Calculated properties

When F on O's site in amorphous In-Ga-Zn oxide (In:Ga:Zn = 2:2:1) (at an O site originally bonded to In at 2.05 Å, In at 2.13 Å, In at 2.16 Å) is calculated with HISS (remark: a learned potential made the glass; not checked against measurements; one site in one model), the charge-state transition level (+/-) under the CBM is 0.01 eV.

We ran DFT-r2SCAN on Pca2₁ ZrO₂ with 6.25% Ga on cation sites, compensated by vacancies on 1.56% of O sites ((001) film at +1% biaxial strain, one quasi-random Zr30Ga2O63 cell) (remark: not checked against measurements) and found that its lattice constant a is 5.333 angstrom, its b-axis length is 5.112 angstrom and its c is 5.063 angstrom.

When a Zn_Si center in 4H-carborundum [P6₃mc, hexagonal] (4H polytype, charge -2, on the Si site with 4 C at 1.89 to 1.90 Å, atom: Si with 4 C at 1.82 to 1.91 Å, 3.1 Å from the defect) is calculated with PBEsol ΔSCF on r²SCAN geometries (remark: such values missed their lab check; the frozen core may make Si's shifts 10 to 20% too large), the ΔEB(Si 2p) relative to the same site in the perfect lattice is -0.97 eV and the Si 2p core-level binding energy shift relative to the average over Si sites in the perfect crystal is -0.94 eV.

We ran r²SCAN-D4//PBE0-D3(BJ) on the gas-phase reaction Zn(vinyl)Cl → ZnCl + vinyl (remark: not checked against measurements) and found that its bond dissociation enthalpy at 298 K is 319.1 kJ/mol.

We ran DFT-PBEsol on interstitial F at the coincidence interface of Al-terminated θ-CuAl2(001) with O-terminated α-quartz SiO2(0001) (one solute atom per 1.08 nm², matched at 3:5 surface cells, rotated by 15°, SiO2 strained by 3.5% and -0.4%) (remark: the same calculation in r2SCAN missed its lab check; an idealized interface, with no sites tried inside the SiO2; the partner has distorted; the conductor would break within itself first; the fracture surfaces are metastable; the bare oxygen-rich face may have a lower form) and found that its effect of solute on work of separation, per solute atom, Rice-Wang (positive = cohesion-enhancing, negative = embrittling), CuAl₂-side fracture surface carrying the solute is 0.33 eV.

We ran LC-ωPBE-D3(BJ)/SMD//B3LYP-D4 on the Si–C cleavage reaction of Si(CH₂SiH₃)₂(OH)-CH₂SiH₃ (a cluster modeling SiC or SiCO) with HF in water (3 further explicit waters, etchant at 1 mol/L, dissociative path) (remark: this method missed its lab check; no saddle was found, so a constrained structure stands in for it) and found that its G(TS3) − G(separated reactants) at 25 °C for forming the Si–F bond with 3 H transfers is 132.7 kJ/mol.

When the gas-phase DI channel e⁻ + GeO(OH)₂ → 2e⁻ + Ge(OH)₂⁺ + O is calculated with ωB97M-V//ωB97X-D3(BJ) (remark: not checked against measurements), the reaction threshold energy from thermochemistry at 0 K is 13.04 eV.

We ran DFT-HSE06 on a Pd_Al center in w-aluminium nitride (neutral, 3 unpaired electrons) and found that its distance between Pd and its 3 nearest N neighbours is 2.07 angstrom, its longitudinal force constant ΦL(Pd–N) for the 3 N atoms nearest to Pd is 7.4 eV/Å², its d(Pd–N) for the 4th nearest N atom is 2.09 angstrom and its k_stretch(Pd–N) for the 4th nearest N is 6.6 eV/Å².

When In on Si's site in diamond cubic Si [Fd-3m] is calculated with DFT-HSE06, the nearest-neighbour distance dNN of In (neighbour: Si), charge 0 is 2.48 angstrom, the In dopant offset from the lattice site at q = 0 is 0.05 angstrom, the nearest-neighbour distance dNN of In (neighbour: Si), charge -1 is 2.49 angstrom and the In dopant offset from the lattice site at q = -1 is 0.01 angstrom.

When the wet chemical oxidation of the Si-Si bond of Si(SiH₃)₂(OH)-SiH₃ (Si cluster model) with aqueous H₂O₂ (6 further explicit waters, etchant at 1 mol/L, multistep oxidation) is calculated with ωB97M-V/C-PCM//B3LYP-D4 (remark: this method missed its lab check; the change with temperature is unreliable), the common logarithm of the transition-state theory (TST) rate per bond per second in 1 molar etchant at 80 °C is -2.8.

When the reaction (O)2Hf(NEtMe)2* + H2O → (O)2Hf(NEtMe)(OH)* + HNEtMe (co-reactant's ligand exchange; following O-H* + Hf(NEtMe)4 → O-Hf(NEtMe)3* + HNEtMe and then O-H* + O-Hf(NEtMe)3* → (O)2Hf(NEtMe)2* + HNEtMe; the grafted Hf is bonded to two O of the surface) on amorphous SiO₂ with 4.1 OH/nm² (1.45 nm² cell) is calculated with HSE06-D3(BJ)//r²SCAN+rVV10 (remark: r2SCAN+rVV10 missed its lab check on barriers; one patch of a glass that a learned potential made; the reference surface relaxed to a lower form), the ΔE‡ (from the adsorbed state) is 0.21 eV, the apparent barrier referenced to separated reactants is -0.55 eV, the backward barrier from the adsorbed products is 0.74 eV and the overall kinetic barrier for reaction and desorption (largest cumulative climb between any state and a later one) is 1.11 eV.

We ran ωB97M-V//ωB97X-D3(BJ) on the gas-phase dissociative ionization e⁻ + Mo(tBu)Cl5 → Mo(tBu)Cl4 + Cl⁺ + 2 e⁻ (remark: not checked against measurements; the neutral has a lower form) and found that its reaction threshold energy from thermochemistry at 0 K is 14.16 eV.